r2SCAN+rVV10 predicts that Sc2InSe (No. 194) has a G of 44 GPa and a modulus of elasticity in tension of 110 GPa.
r2SCAN gives Hf4InN2 (No. 63) a G of 94 GPa and a modulus of elasticity in tension of 240 GPa.
PBEsol predicts that CrP4 (C2/c) has a G of 109 GPa and a modulus of elasticity in tension of 259 GPa.
r2SCAN+rVV10 predicts that PKU-5 (Al4B6O15) has a G of 81 GPa and a modulus of elasticity in tension of 196 GPa.
r2SCAN gives KBi2CuS4 (Cmc21) a G of 20 GPa and a modulus of elasticity in tension of 49 GPa.
r2SCAN gives ScZr2Si2 (No. 127) a G of 90 GPa and a modulus of elasticity in tension of 218 GPa.
r2SCAN+rVV10 gives Y4BS3 (No. 166) a G of 57 GPa and a modulus of elasticity in tension of 143 GPa.
r2SCAN predicts that Zn2TeS (I-42d) has a G of 30 GPa and a modulus of elasticity in tension of 78 GPa.
r2SCAN gives CaPtCu4 (No. 187) a G of 49 GPa and a modulus of elasticity in tension of 130 GPa.
r2SCAN predicts that MAX-phase Sc2GaC has a G of 55 GPa and a modulus of elasticity in tension of 138 GPa.
r2SCAN gives Zr3Ta2C5 (No. 166) a G of 204 GPa and a modulus of elasticity in tension of 490 GPa.
r2SCAN gives Ca3MoO6 (No. 148) a G of 51 GPa and a modulus of elasticity in tension of 135 GPa.
r2SCAN+U predicts that Li5Ni2Fe5O12 (No. 8) has a G of 98 GPa and a modulus of elasticity in tension of 242 GPa.
r2SCAN predicts that blossite (copper pyrovanadate) has a G of 30 GPa and a modulus of elasticity in tension of 81 GPa.
r2SCAN predicts that CaLaMgNbO6 (No. 7) (no spin) has a G of 82.2 GPa and a modulus of elasticity in tension of 209 GPa.
r2SCAN gives MnAl7Ti8N16 (No. 2) a G of 190 GPa and a modulus of elasticity in tension of 461 GPa.